Simulation summary

When UAuCu4 (space group F-43m) is calculated with PBEsol (remark: not the ground state), the spin polarisation in the vicinity of the Fermi level is 80.28 %. We ran r2SCAN on Ir4Fe (space group R-3m) and found that its spin polarisation in the vicinity of the Fermi level is -12.85 %. When CuAgIrBr6 (space group R3) is calculated with r2SCAN+D3(BJ)-ATM (remark: doubtful: the smearing may have much effect on the result), the spin polarisation in the vicinity of the Fermi level is -76.80 % and the largest atomic spin magnetic moment is 0.387 μB. We ran PBEsol on RuZn (space group Pm-3m) and found that its spin polarisation in the vicinity of the Fermi level is -10.95 %. When Mg2ScMoO6 (space group C2/m) is calculated with LDA (remark: doubtful), the spin polarisation in the vicinity of the Fermi level is 54.07 % and the largest atomic spin magnetic moment is 0.647 μB. We ran r2SCAN on PuAl2 (space group Fd-3m) (remark: not the ground state) and found that its spin polarisation in the vicinity of the Fermi level is 59.66 % and its largest atomic spin magnetic moment is 5.206 μB. When Fe3Pt2Pd5 (space group P4/mmm) is calculated with WC, the spin polarisation in the vicinity of the Fermi level is -37.54 % and the largest atomic spin magnetic moment is 3.121 μB. When TmMn2Sn2 (space group I4/mmm) is calculated with PBEsol, the spin polarisation in the vicinity of the Fermi level is -83.83 % and the largest atomic spin magnetic moment is 2.499 μB.